formula & space group & method & result \\
\hline
Bi$_{2}$Sc$_{3}$SbO$_{12}$ & P2/c, #13 & HSE06 & calculated band gap including spin-orbit coupling 2.97 eV \\
PbMg4Zn14Sn3Te2O32 & C2 & HSE06 & calculated band gap including spin-orbit coupling 3.02 eV; ρ 6.07 g/cc; energy above the convex hull of competing phases 17 meV per atom \\
Al$_{7}$GeW$_{12}$O$_{48}$ & P1, #1 & HSE06 & calculated band gap including spin-orbit coupling 2.88 eV \\
Mg3Sc6Hf2Te16 & R3m & HSE06 & calculated band gap including spin-orbit coupling 0.62 eV \\
Cu$_{6}$Cd$_{5}$PtAl$_{6}$S$_{18}$ & Cm, #8 & r2SCANh & calculated band gap including spin-orbit coupling 0.85 eV; ρ 4.27 g/cc; energy above the convex hull of competing phases 79 meV per atom \\
Ba$_{12}$Zn$_{11}$PdZr$_{2}$S$_{28}$ & Fmm2, #42 & HSEsol & calculated band gap including spin-orbit coupling 1.59 eV; energy above the convex hull of competing phases 25 meV per atom \\
K$_{19}$BaO(CN$_{2}$)$_{8}$F$_{3}$ & Cm, #8 & HSE06 & calculated band gap including spin-orbit coupling 4.45 eV \\
TlCuMg$_{17}$Cd$_{5}$S$_{24}$ & P1, #1 & r2SCANh & calculated band gap including spin-orbit coupling 1.70 eV; ρ 3.01 g/cc; energy above the convex hull of competing phases 35 meV per atom \\